DFT results

When a free-standing [110] NW (diameter 0.42 nm) of TaN [Fm-3m] (wire stoichiometry Ta2N2, 4 atoms in the 1D unit cell, competing state with no spin polarization) is calculated with RPBE on rescaled r2SCAN geometries (remark: not checked against measurements; another spin state competes), the ballistic Landauer conductance normalised to wire cross-sectional area (axial current, 300 K) is 2.67 ×10¹⁵ S/m².